Calculated properties

Formula	Functional	Remark	Result
R-3c PrAlO3(11-20) on Cmc21 Si2N2O(110), fit 2	r2SCAN+rVV10 with HSE06 band edges	4f levels left out	band offset VBM(PrAlO3) − VBM(Si2N2O) -0.844 eV; band offset CBM(PrAlO3) − CBM(Si2N2O) -2.05 eV
KNdTe2(10-14)/BaCl2(100) heterointerface	r2SCAN+rVV10 with HSE06 band edges	4f levels left out	band offset VBM(KNdTe2) − VBM(BaCl2) 3.01 eV; band offset CBM(KNdTe2) − CBM(BaCl2) -1.66 eV
I-42d CuBS2(101) on Pa-3 MgTe2(100)	r2SCAN+rVV10 with HSE06 band edges	-	band offset VBM(CuBS2) − VBM(MgTe2) 0.253 eV; band offset CBM(CuBS2) − CBM(MgTe2) 1.25 eV
TaBO4(110)/BaGeO3(001) heterointerface	r2SCAN+rVV10 with HSE06 band edges	-	band offset VBM(TaBO4) − VBM(BaGeO3) -1.26 eV; band offset CBM(TaBO4) − CBM(BaGeO3) -1.47 eV
InP(110)/Mg3Nb6O11(01-12) heterointerface	r2SCAN+rVV10 with HSE06 band edges	-	band offset VBM(InP) − VBM(Mg3Nb6O11) -0.808 eV; band offset CBM(InP) − CBM(Mg3Nb6O11) -0.608 eV
Ge2ON2(110)/AlP(110) heterointerface	r2SCAN+rVV10 with HSE06 band edges	-	band offset VBM(Ge2ON2) − VBM(AlP) -1.69 eV; band offset CBM(Ge2ON2) − CBM(AlP) 0.499 eV
Y2MoO6(100)/Sr4P2O(001) heterointerface	r2SCAN+rVV10 with HSE06 band edges	-	band offset VBM(Y2MoO6) − VBM(Sr4P2O) -2.21 eV; band offset CBM(Y2MoO6) − CBM(Sr4P2O) -0.784 eV
CaCd2P2(10-11)/Ca2AsI(0001) heterointerface, fit 2	r2SCAN+rVV10 with HSE06 band edges	-	band offset VBM(CaCd2P2) − VBM(Ca2AsI) 0.905 eV; band offset CBM(CaCd2P2) − CBM(Ca2AsI) 0.419 eV